Calculated properties

r²SCAN run on Hf2NiC (Cmcm), (001) surface, 10.1 Å film finished: mean NN distance = 2.288 Å, z_max − z_min of the slab's atomic positions = 8.959 Å, minimum nearest-neighbour distance = 2.130 Å